Compound; Case; Method; Remark; Adsorption energy E_ads of the reactant (negative = exothermic) [eV]
SiO2(101) (α-cristobalite, 4.9 single silanols/nm²); "reaction O-ZrI3* + H2O → O-ZrI2(OH)* + HI (co-reactant's ligand exchange; following O-H* + ZrI4 → O-ZrI3* + HI; the grafted Zr is bonded to one O and one OH of the surface), 1.63 nm² cell"; r2SCAN+rVV10; "not checked against measurements; includes a rearrangement of the surface"; -1.07